{"compound": "W₄HfSi₇", "space_group": "Amm2", "system": "external pressure of 4 GPa", "method": "r²SCAN", "volume [Å^3/atom]": 14.1}